Calculated properties

LuMgCuAs2 [P3m1] was studied in DFT-HSE06, where its theoretical smallest valence-to-conduction band separation at the same k-point equals 1.97 eV, its mass per unit volume equals 6.79 g/cm³ and its E_hull (compound itself excluded from the hull) equals 15 meV atom⁻¹.

Within DFT-HSE06, In5LiTe8 [P-42m, tetragonal] is found to have a theoretical smallest valence-to-conduction band separation at the same k-point of 1.38 eV and a theoretical Eg^SOC of 1.12 eV.